{"compound": "ordered In0.6Ga0.4Sb", "space_group": "I-4m2, No. 119", "method": "DFT-PBEsol", "lowest Γ-point phonon frequency excluding acoustic modes (imaginary reported as negative) [cm^-1]": 33.56}
{"compound": "InSbSSe2", "space_group": "P3m1, No. 156", "system": "free-standing 2D crystal, thickness of 3 layers", "method": "r2SCAN+D3(BJ)", "mean distance to the closest neighbouring atom [Å]": 2.730, "thickness d from the bottommost to the topmost atom [Å]": 25.23, "average spacing between adjacent layers [Å]": 9.431}
{"compound": "MnPdCo3Ni3", "space_group": "Pm, No. 6", "method": "OFR2", "remark": "doubtful: it includes the strain energy of another functional's geometry", "ΔH_mix relative to MnPdNi6 (P-6m2) and MnPdCo6 (P-6m2) [meV per atom]": 6.621}
{"compound": "La2RhIn8", "space_group": "Cmmm", "system": "Hg substituting for In (site 1 of 3), 1 in 24", "method": "DFT-PBEsol", "near-Fermi-level density of states (DOS, window half-width ≈ 0.4 eV) [states/eV per atom]": 0.417}
{"compound": "ordered Si0.5Sn0.5", "space_group": "Imm2, No. 44", "system": "neutral point defect V(Sn) (site 3 of 5), supercell of 30 atoms", "method": "DFT-r2SCAN", "remark": "doubtful: a label or description may not fit the structure that was computed", "mean outward relaxation of the nearest neighbours around the defect [Å]": -0.632, "maximum host-atom displacement [Å]": 2.213}
{"compound": "In4GaTe3Se2", "space_group": "Cm, No. 8", "system": "neutral point defect V(Te) (site 2 of 3), 30-atom supercell, elemental reference states", "method": "mBEEF", "remark": "doubtful: it includes the strain energy of another functional's geometry", "defect formation energy [eV]": 0.75}
{"compound": "orthorhombic La2CuO4", "system": "point defect Bi(Cu), 1 of 4 replaced", "method": "HISS", "near-Fermi-level density of states (DOS, window half-width ≈ 0.4 eV) [states/eV per atom]": 0.115}
{"compound": "Fe2Co3", "space_group": "R-3m", "system": "(0001) surface, 12.1 Å film", "method": "DFT-PBEsol", "mean distance to the closest neighbouring atom [Å]": 2.349, "film thickness (nucleus to nucleus) [Å]": 10.99, "min. internuclear distance [Å]": 2.264}